Calculated properties

Q: What does LAK on r2SCAN geometries give for an O atom (bonded to 3 In and 1 Zn at 1.96 to 2.27 Å) in amorphous oxide with a metal composition of In:Ga:Zn = 1:1:2 (defect-free, melt-quenched sample 3) (remark: such values missed their lab check; a learned potential made the glass; the sign means little, as η is near 1)?
A: The quadrupole coupling C_Q of ¹⁷O is -1.44 MHz.

Task: estimate the r²SCAN result for an O atom (bonded to 2 In and 2 Zn; 3.37 Å from the defect) at an O vacancy holding two H (charge +2; as one H on metal and a hydroxyl; the missing O was bonded to 3 In; nearest metals In at 2.1 Å, In at 2.2 Å, In at 2.9 Å, Zn at 3.5 Å and In at 3.6 Å) in amorphous In-Zn-O with In:Zn = 1:5 (remark: such values missed their lab check; a learned potential made the glass; the sign means little, as η is near 1).
Answer: quadrupole coupling C_Q of ¹⁷O 0.96 MHz and field-gradient asymmetry η 0.97